DFT results

Calculations on a neutral Al-on-Ag antisite (next to 5 Ag and 7 Al) in Ag3Al5 [P2/m] (32-atom cell) with SCAN+rVV10 yield an electronic density of states near the Fermi level (within about 0.4 eV) of 0.296 states/eV per atom.
Calculations on Sn replacing Sb (SnSb) in CrSbSe3 [#62] (1 in every 8 substituted) with PBEsol yield a substitution energy of -0.21 eV.
With r2SCAN, we obtain for Zn replacing Ga (ZnGa) in SrIn6Ga2 [#123] (1 in every 8 substituted) a lattice constant a of 4.565 Å, a unit-cell edge length c of 10.98 Å, a mean separation between the doped site and its nearest neighbour (NN) of 2.463 Å and a volume change per atom of -0.498 %.
Calculations on Pb2SnSSe2 [Imm2] with HSEsol yield a theoretical bandgap of 0.29 eV.
With PBEsol, we obtain for Cu3AuInSb [#160] (remark: doubtful: the cell and its end members may not have kept one structure) a mixing enthalpy with respect to F-43m Cu4InSb and F-43m Au4InSb of -17.47 meV/atom.
With HISS, we obtain for a (001) slab of Sn3Se4 [#12] (film 18.6 angstroms in thickness) a theoretical bandgap of 0.00 eV.
Calculations on Ag3VSe4 [#31] with r2SCAN yield a lattice constant a of 8.100 Å, a unit-cell edge length b of 7.145 Å and a unit-cell edge length c of 6.992 Å.
Calculations on Ca4GeTe3S2 [P1] with LDA yield a formation enthalpy of -1.53 eV per atom.
Calculations on TiTa2Nb2C4 [#8] with PBEsol yield a formation enthalpy of -0.74 eV per atom.
With LDA, we obtain for Al replacing Zn (AlZn) in Sr2ZnNSb [#11] (1 in every 8 substituted) (remark: doubtful: it includes the strain energy of another functional's geometry) a substitution energy of -0.07 eV.
With PBEsol+D3, we obtain for Pb replacing Ga (PbGa) in Ga4NPAs2 [#121] (1 in every 16 substituted) (remark: doubtful: it includes the strain energy of another functional's geometry) a substitution energy of 1.87 eV.
With r2SCAN+rVV10, we obtain for a (010) slab of InGa2N2As [#44] (film 3.6 angstroms in thickness) an electronic density of states near the Fermi level (within about 0.2 eV) of 0.163 states/eV per atom.
Calculations on CdHgGeSe4 [I-4] with HSE06 yield a theoretical widest band gap in the vicinity of the Fermi level of 1.611 eV and a theoretical gap between the highest occupied and lowest unoccupied levels of 1.611 eV.
Calculations on Ti4CuAg5 [#38] with r2SCAN+D3(BJ)-ATM yield a net magnetic moment μ of 0.41 μB per atom.
With r2SCAN, we obtain for a neutral Rh vacancy (VRh) (5-fold site) in LaRh2P2 [#129] (periodic cell with 40 atoms) an electronic density of states near the Fermi level (within about 0.4 eV) of 0.533 states/eV per atom.
Calculations on CaV2O5 [P21/m] with PBEsol (remark: doubtful: it relaxed to a cell whose proportions differ from the given one's by over 8%) yield a maximum local spin moment of 0.691 μB.